orthorhombic MgScZr2 (Pmm2, No. 25)
functional: SCAN
remark: doubtful: it includes the strain energy of another functional's geometry
heat of formation: 0.02 eV atom⁻¹

hexagonal CInTiW (P6_3mc, No. 186)
functional: WC
V/N: 14.4 Å³ per atom

tetragonal Cu4Ti (I4/m, No. 87)
functional: DFT (r2SCAN)
length of lattice vector a: 5.797 Å
c-axis length: 3.665 Å
crystallographic density Dx: 8.146 g/cm3
mean nearest-neighbor separation: 2.573 Å
experimental value: a = 5.84, c = 3.62 Å (α, D1a, MoNi4 type)

cubic CoSiTi2 (F-43m, No. 216), on the lattice of Ti2CoGa
functional: DFT (LDA)
remark: without LO-TO splitting
highest-frequency Γ mode without LO–TO splitting: 322 cm⁻¹

monoclinic GePb5Sn2 (Pm, No. 6), +4.5% biaxial strain in the (001) plane
functional: PET-OMat-S (machine-learned potential)
V/N: 41.5 Å³ per atom

trigonal F6SnSr (P312, No. 149), +1.8% shear strain between [11-20] and [1-100]
functional: r²SCAN+D3(BJ)-ATM
remark: without LO-TO splitting
highest-frequency Γ mode without LO–TO splitting: 592 cm⁻¹

tetragonal AsGa4NP2 (I-42m, No. 121)
functional: DFT (LDA)
V/N: 17.7 Å³ per atom

trigonal LiRhS2 (P-3m1, No. 164), +3% shear strain between [0001] and [1-100]
functional: DFT (r2SCAN)
mean nearest-neighbor separation: 2.439 Å
shortest bond length from Rh to its first coordination sphere: 2.386 Å
longest Rh–X distance (X = first-shell neighbor): 2.397 Å

trigonal B3InP3Sb (P3m1, No. 156)
functional: SevenNet-0 (machine-learned potential)
lowest ω_opt(Γ) (< 0 if imaginary): 47.07 cm⁻¹

monoclinic In2N6Sc3Y (P2/m, No. 10)
functional: PET-OMAD-S (machine-learned potential)
remark: without LO-TO splitting
highest-frequency Γ mode without LO–TO splitting: 634 cm⁻¹

Ti4NbS5Se5 (P3m1)
functional: r²SCAN+rVV10
lowest ω_opt(Γ) (< 0 if imaginary): 17.05 cm⁻¹

trigonal Al4AsB2P5 (P3m1, No. 156), -0.75% biaxial strain in the (0001) plane
functional: hybrid DFT (HSE06)
length of lattice vector a: 3.642 Å
c-axis length: 18.47 Å
crystallographic density Dx: 2.813 g/cm3
mean nearest-neighbor separation: 2.190 Å
shortest bond length from P to its first coordination sphere: 1.971 Å
longest P–X distance (X = first-shell neighbor): 2.372 Å